Calculated properties

10^19.25 cm⁻³ Si in AlGaN with 30% Al, grown at 1200 °C and Δμ(N) = −1 eV | HSE (32% exact exchange) defect energies with charge neutrality (remark: the most electrons that any dose of the donor gives) | log10 of the maximum achievable doping in cm⁻³ 19.76
monoclinic ScInSb2O8 (C2/c, monoclinic) | HSE06 | calculated VBM–CBM gap 3.90 eV